Computed values

MACE-MPA-0 (machine-learned potential) run on ZrMoCS (P-6m2) finished: lowest optical phonon at the zone centre (negative if imaginary) = 61.35 cm⁻¹